Simulation summary

intermetallic RhAuIn4, (101) slab, roughly 7 Å in thickness, a {111} face of the cubic parent, outermost indium substituted with thallium by HISS+SOC (remark: doubtful) -> vacuum work function 4.12 eV
IrCu, (110) film, about 8 Å thick ({110} on the underlying tetragonal axes), with Ru for the outermost Cu by BEEF-vdW -> vacuum work function 5.60 eV